First-principles data

1. Sc3SbSe2 in Immm, at 0.5 GPa: DFT-r2SCAN atomic volume 22.0 Å³ per atom
2. ordered Y2S2.5Te0.5 in C2/m: DFT-HSE06 E_form -2.14 eV atom⁻¹
3. TiTaAgAl5 in P4/mmm: HLE17 DOS near EF (about ±0.2 eV) 0.754 states/eV per atom
4. ordered Pt4PdZn0.5Hg0.5 in I4/mmm: DFT-HSE06 calculated Eg 0.00 eV
5. TaGaSeCl4 in C2, uniaxial [100] strain of -3%: rev-vdW-DF2 calculated Eg^dir 1.953 eV
6. TiW2NbSi4 in Pmm2: DFT-r2SCAN DOS near EF (about ±0.2 eV) 0.449 states/eV per atom
7. Y2Ir2Cu in Immm, uniaxial [010] strain of -3%: r2SCAN+SOC atomic volume 19.4 Å³ per atom
8. RbIF in I4/mmm: DFT-PBEsol E_form -1.87 eV atom⁻¹
9. Ca2HfZrSbP3 in Pm, +1% biaxial strain in the (001) plane: DFT-PBEsol lowest ω_opt(Γ) (< 0 if imaginary) 82.43 cm-1
10. ordered HfTe2.5Se0.5 in Pm: rVV10 DOS near EF (about ±0.4 eV) 0.338 states/eV per atom, polycrystalline shear modulus in the Voigt-Reuss-Hill approximation 18.89 GPa, VRH Young's modulus 48.61 GPa, maximum phonon frequency at Γ (simulation cell) 186.2 cm-1, HfSe3–HfTe3 mixing energy (P21/m endmembers as reference) 5.316 meV/atom, polycrystalline Poisson's ratio ν (Hill average) 0.287
11. YCu2Zn3 in P6/mmm: DFT-r2SCAN volumetric mass density 7.293 g cm⁻³, mean NN distance 2.609 Å, lattice parameter a 5.125 Å, lattice parameter c 4.126 Å, average nearest-neighbor distance at the 6-coordinate Cu site 2.539 Å
12. BAl4PSb4 in R3m: DFT-HSE06 atomic volume 25.2 Å³ per atom